Calculated properties

orthorhombic PtCu2Au5 (Pbam) by DFT (r2SCAN) → mean Bader charge on platinum atoms -0.26 e, mean Bader charge on copper atoms 0.44 e, mean Bader charge on gold atoms -0.12 e
LaMg2Pd2 (I4/mmm) by DFT (r2SCAN) → mean Bader charge on lanthanum atoms 1.54 e, mean Bader charge on magnesium atoms 1.44 e, mean Bader charge on palladium atoms -2.20 e
Ca3ZnIn3 (C2/m) by DFT (r2SCAN) → mean Bader charge on calcium atoms 1.36 e, mean Bader charge on zinc atoms -0.61 e, mean Bader charge on indium atoms -1.15 e
cubic Nb15Ru (Pm-3m) by DFT (r2SCAN) → mean Bader charge on niobium atoms 0.10 e, mean Bader charge on ruthenium atoms -1.45 e
tetragonal MgGaCrO4 (P4_122) by r²SCAN+U → mean Bader charge on magnesium atoms 1.75 e, mean Bader charge on gallium atoms 1.94 e, mean Bader charge on chromium atoms 1.86 e, mean Bader charge on oxygen atoms -1.39 e
orthorhombic Ti3MoZn2 (Cmmm) by DFT (r2SCAN) → mean Bader charge on titanium atoms 1.15 e, mean Bader charge on molybdenum atoms -1.38 e, mean Bader charge on zinc atoms -1.03 e
trigonal Cs3Ag2BaBr9 (P-3m1) by r²SCAN+rVV10 → mean Bader charge on cesium atoms 0.87 e, mean Bader charge on silver atoms 0.67 e, mean Bader charge on barium atoms 1.50 e, mean Bader charge on bromine atoms -0.61 e
monoclinic vanadium(IV) oxide (VO2) (Cc) by r²SCAN+U → mean Bader charge on vanadium atoms 2.21 e, mean Bader charge on oxygen atoms -1.11 e
monoclinic titanium diarsenide (TiAs2) (C2/m) by DFT (r2SCAN) → mean Bader charge on titanium atoms 1.42 e, mean Bader charge on arsenic atoms -0.71 e
orthorhombic CaHf(PO4)2 (Pnma) by DFT (r2SCAN) → mean Bader charge on calcium atoms 1.67 e, mean Bader charge on hafnium atoms 2.85 e, mean Bader charge on phosphorus atoms 3.90 e, mean Bader charge on oxygen atoms -1.54 e
orthorhombic Pt5Zn2Sn (Pbam) by DFT (r2SCAN) → mean Bader charge on platinum atoms -0.51 e, mean Bader charge on zinc atoms 0.75 e, mean Bader charge on tin atoms 1.05 e
CeAgP4O12 (P21/c) by r²SCAN+U → mean Bader charge on silver atoms 0.76 e, mean Bader charge on cerium atoms 2.37 e, mean Bader charge on phosphorus atoms 3.88 e, mean Bader charge on oxygen atoms -1.55 e
rhombohedral YCr(BO3)2 (R-3) by r²SCAN+U → mean Bader charge on yttrium atoms 2.34 e, mean Bader charge on chromium atoms 1.95 e, mean Bader charge on boron atoms 2.42 e, mean Bader charge on oxygen atoms -1.52 e
triclinic C2H6N10 (P-1) by r²SCAN+rVV10 → mean Bader charge on carbon atoms 1.43 e, mean Bader charge on hydrogen atoms 0.44 e, mean Bader charge on nitrogen atoms -0.55 e
monoclinic vanadium trifluoride oxide (VOF3) (P2_1/c) by r²SCAN+rVV10 → mean Bader charge on vanadium atoms 2.41 e, mean Bader charge on oxygen atoms -0.59 e, mean Bader charge on fluorine atoms -0.61 e
cubic K3ReH6 (Fm-3m) by DFT (r2SCAN) → mean Bader charge on potassium atoms 0.80 e, mean Bader charge on rhenium atoms 0.89 e, mean Bader charge on hydrogen atoms -0.55 e